Calculated properties

Calculations on rhombohedral AlGa6AsSb6 (R3m) (under 2 GPa) with r2SCAN meta-GGA yield a (V − V0)/V0 of -3.281 %. Calculations on trigonal CuZr2AsP (P3m1) (under 2.5 GPa) with r2SCAN meta-GGA yield a (V − V0)/V0 of -1.734 %.